HISS gives a vacancy of Si in HfSiO4 (I41/amd) (net spin 2 μB at charge -2 and 1 μB at charge -3) (remark: one charge is never the lowest (negative U); the spin is unsure; such values missed their lab check) a 0 K emission peak width (FWHM) for capture of a CBM electron by the -2 charge state of 0.58 eV and a photoluminescence linewidth at 0 K for recombination of a valence-band hole with the defect in charge state -3 of 0.57 eV.